Simulation summary

zircon-type ZrSiO4, F–Y defect pair (F_O–Y_Zr), charge +1, spin 1/2, about C1 symmetry, nucleus: F with 1 Si at 1.66 Å, 1 Y at 2.34 Å and 1 Zr at 2.57 Å, part of the defect, 3.02 Å from the atom with the most spin | DD-PBE0 on HSE06 geometries | isotropic ¹⁹F hyperfine coupling constant: -2.56 MHz | anisotropic hf coupling A_aniso of ¹⁹F (A∥ = A_iso + 2A_aniso): 4.22 MHz | spin density integrated over the atom's Voronoi cell: 0.001 electrons
polar orthorhombic (Pca21) HfO2 with Sr on 3.12% of the cation sites, compensating vacancies on 1.56% of the O sites and uncompensated vacancies on 3.12% of the O sites, stress-free, one quasi-random Hf31SrO61 cell | PBEsol (remark: not checked against measurements) | calculated band gap Eg (counting any defect levels): 1.47 eV